DFT results

Hf2Se5 (Pmm2, #25) by r2SCAN+rVV10 -> density 6.87 g/cm³, energy above competing phases 92 meV/atom, cohesive energy 5.08 eV/atom
WMo2N6 (I41/amd) by DFT (r2SCAN) -> density 3.33 g/cm³, energy above competing phases 275 meV/atom, cohesive energy 5.50 eV/atom
beta-strontium dibromide by DFT (r2SCAN) -> density 4.05 g/cm³, energy above competing phases 11 meV/atom, cohesive energy 3.89 eV/atom; vs lab value: SrBr2 (P4/n): density = 4.22 g/cm³ (288 to 298 K), cohesive energy = 3.83 eV per atom (heats of formation)
rhodium monoarsenide (P21/c, #14), nonmagnetic calculation by r2SCAN+rVV10 -> density 9.22 g/cm³, cohesive energy 4.95 eV/atom, states at Fermi level 0.254 per eV per atom; vs lab value: RhAs (cherepanovite, Pnma): density = 9.72 g/cm³ (natural mineral with minor Ru, Pt, Ni, calculated from X-ray cell)
AlCuMn2 (P4/mmm, #123) by DFT (r2SCAN) -> density 6.07 g/cm³, energy above competing phases 87 meV/atom, cohesive energy 3.62 eV/atom, states at Fermi level 0.56 per eV per atom
S5Si2 (P2/c, #13) by r2SCAN+rVV10 -> density 2.09 g/cm³, energy above competing phases 83 meV/atom, cohesive energy 4.14 eV/atom
CrMo5S8Tb (P1, #1) by DFT (r2SCAN) -> density 5.70 g/cm³, energy above competing phases 46 meV/atom
Hg2MnF6 (P21/c) by r2SCAN+U+rVV10 -> density 8.56 g/cm³, energy above competing phases 21 meV/atom
Co2Ni4Si3 (Pnma) by DFT (r2SCAN) -> density 7.59 g/cm³, energy above competing phases 1 meV/atom, cohesive energy 5.13 eV/atom, states at Fermi level 0.46 per eV per atom
Al2Co5Te3 (P-3m1, #164) by r2SCAN+rVV10 -> density 7.46 g/cm³, energy above competing phases 62 meV/atom, cohesive energy 4.23 eV/atom, states at Fermi level 0.48 per eV per atom
Fe6Zn (Fmmm, #69) by DFT (r2SCAN) -> density 7.92 g/cm³, energy above competing phases 8 meV/atom, cohesive energy 4.21 eV/atom, states at Fermi level 0.64 per eV per atom
Be4CCaN2 (P4/mmm, #123) by DFT (r2SCAN) -> density 2.98 g/cm³, energy above competing phases 27 meV/atom, cohesive energy 5.19 eV/atom
Nb7Sb8Te6 (Im-3m, #229) by DFT (r2SCAN) -> density 8.07 g/cm³, energy above competing phases 86 meV/atom, cohesive energy 4.09 eV/atom, states at Fermi level 0.32 per eV per atom
Ir4ZnZr (P4/mmm, #123) by DFT (r2SCAN) -> density 17.22 g/cm³, energy above competing phases 43 meV/atom, cohesive energy 6.51 eV/atom, states at Fermi level 0.75 per eV per atom
CrNiO3 (P-1, #2) by r2SCAN+U -> density 5.50 g/cm³
CrSi3 (P2/c) by DFT (r2SCAN) -> density 4.01 g/cm³, energy above competing phases 101 meV/atom, cohesive energy 4.47 eV/atom, states at Fermi level 0.05 per eV per atom